Simulation summary

## Rn (space group P63/mmc), at 3 GPa
HSE12s results
computed direct gap E_g,dir: 5.804 eV

## barium manganese gallium germanide (BaMnGa2Ge) (space group P4/mmm), +2.4% biaxial strain in the (100) plane, other dimensions held
revTPSS results
density of electronic states g(E) within roughly 0.2 eV on either side of the Fermi level: 0.454 states/eV per atom